Computed values

BiScS₃ [#160] by vdW-DF-cx => energy of formation -1.16 eV/atom
LiAl₂B₄N [#166] by r2SCAN => density 2.85 g/cm³, energy above competing phases 187 meV/atom, cohesive energy 5.17 eV/atom, states at Fermi level 0.13 per eV per atom
In4Sn [I4/m], start: r²SCAN by G₀W₀@r2SCAN => lifetime of electrons at 2 eV by G0W0 11.9 fs, inelastic mean free path of electrons at 2 eV by G0W0 16.1 nm, lifetime of holes at 2 eV by G0W0 8.9 fs, inelastic mean free path of holes at 2 eV by G0W0 10.2 nm, inelastic mean free path of electrons at 5 eV by G0W0 3.0 nm
CuAg₂Au₃ [#123] by G₀W₀@r2SCAN => lifetime of electrons at 2 eV by G0W0 17.2 fs, inelastic mean free path of electrons at 2 eV by G0W0 25.0 nm, inelastic mean free path of electrons at 5 eV by G0W0 4.1 nm, lifetime of holes at 2 eV by G0W0 24.5 fs, inelastic mean free path of holes at 2 eV by G0W0 4.6 nm
LaY₃BiTe₃ [#221] by r2SCAN => energy of formation -1.50 eV/atom
MgGeSb₂ [#122] by r2SCAN+rVV10 => calculated band gap 0.75 eV
YVH6 [C2/m] by r2SCAN => density 3.75 g/cm³, energy above competing phases 142 meV/atom, cohesive energy 3.17 eV/atom, states at Fermi level 0.04 per eV per atom
Al₄Si [#166] by r2SCAN => energy of formation 0.13 eV/atom
BiSbTe₄ [#8], temperature: 600, bands: hse06, carriers: electrons, doping: 19 by AMSET without the carriers' screening of phonons (r2SCAN's bands fitted to HSE06's, with spin-orbit coupling) => mobility of electrons at 600 K by AMSET 97 cm²/(V s), mobility of electrons at 600 K by AMSET along the second-best axis 87 cm²/(V s), share of polar phonons in the pure crystal's scattering of electrons at 600 K 92 %, rate at which polar phonons scatter electrons in the pure crystal at 600 K 69.2 per ps, mobility with 10¹⁹ electrons per cm³ at 600 K by AMSET 84 cm²/(V s), conductivity with 10¹⁹ electrons per cm³ at 600 K by AMSET 137 S/cm
Ag₂ZnPtO₄ [#13], temperature: 300, grain: 50 by r2SCAN => lattice thermal conductivity along c at 300 K by the Boltzmann equation in r2SCAN 10.07 W/(m K), share of the lattice thermal conductivity in r2SCAN at 300 K that is left in grains of 50 nm 43 %
InO [I4/mmm], temperature: 900, bands: hse06, carriers: electrons, doping: 19 by strained cells' levels (r2SCAN, without spin-orbit coupling) => electrons' deformation potential 6.7 eV
TiO [P-6m2] by r2SCAN+U => net moment 0.00 μB/atom
Ti2NbWO8 [P2/m] by r2SCAN+U => energy of formation -2.85 eV/atom
zinc-blende MgSe [#216], gap: HSE06, wavelength: 193, period: 100, width: 30, height: 150 by PBEsol with the gap of HSE06, with independent particles => film's refractive index n at 193 nm 2.94, film's extinction coefficient k at 193 nm 2.00
Sc₂Mg₂O [#227] by isotropic Eliashberg theory in PBEsol => superconducting temperature by isotropic Eliashberg theory 0.0 K
V₂Mo(01-12) surface [#164] by r2SCAN => work function 4.37 eV
3C-SiC [F-43m] by r2SCAN+rVV10 => density 3.23 g/cm³, energy above competing phases -324 meV/atom, cohesive energy 6.59 eV/atom; vs experiment: density 3.17 g/cm³ (β, fcc), cohesive energy 1185 kJ/mol, or 6.141 eV per atom (zinc blende)
LiSm3SnS7 [P63], carriers: holes, per-atom: 0.1 by r2SCAN => superconducting temperature with 0.1 holes per atom in r2SCAN 1.2 K, superconducting temperature by anisotropic theory with 0.1 holes per atom in r2SCAN 1.2 K, electron-phonon coupling λ with 0.1 holes per atom in r2SCAN 0.47, logarithmic mean energy of the phonons that couple with 0.1 holes per atom in r2SCAN 12.9 meV
Cs2VO3 [Cmcm] by r2SCAN+U => shear modulus 13 GPa, Young's modulus 36 GPa
In₂TiSe₅(011) surface [#2] by r2SCAN+rVV10 (remark: perhaps lowered by a distortion) => surface energy 0.37 J/m2
Cs₆CdIn₆Sn₆ [#148] by r2SCAN => volume 41.8 Å³/atom
cinnabar HgTe [#152], temperature: 600, bands: hse06, carriers: holes, doping: 19 by AMSET without the carriers' screening of phonons (r2SCAN's bands fitted to HSE06's, with spin-orbit coupling) => mobility of holes at 600 K by AMSET 6 cm²/(V s), mobility of holes at 600 K by AMSET along the second-best axis 6 cm²/(V s), share of polar phonons in the pure crystal's scattering of holes at 600 K 92 %, rate at which polar phonons scatter holes in the pure crystal at 600 K 252.4 per ps, mobility with 10¹⁹ holes per cm³ at 600 K by AMSET 6 cm²/(V s), conductivity with 10¹⁹ holes per cm³ at 600 K by AMSET 9 S/cm
Ni(ClO3)2 [P21] by r2SCAN+U => shear modulus 17 GPa, Young's modulus 43 GPa
Cd₄SbP₃ [#7] by r2SCAN+rVV10 => calculated least direct gap 0.81 eV